Simulation summary

## SrCa4MgSe6 [C2/m]
HSE results
formation energy: -2.06 eV per atom

## Co3Al2B2 [Cmmm]
r²SCAN results
formation energy: -0.33 eV per atom

## SnGeSTe [Pm]
TM results
remark: doubtful: it includes the strain energy of another functional's geometry
formation energy: -0.28 eV per atom

## BAl2N2As [P3m1]
SevenNet-0 (machine-learned potential) results
formation energy: -0.82 eV per atom

## ZrCu4Cd [F-43m]
r2SCAN-L results
formation energy: -0.15 eV per atom

## Ti6CO2 [P-31m]
r²SCAN results
formation energy: -1.56 eV per atom

## MgCdHg2S4 [R3m]
r²SCAN results
formation energy: -0.70 eV per atom

## UPdSn [P6/mmm]
r²SCAN results
formation energy: -0.28 eV per atom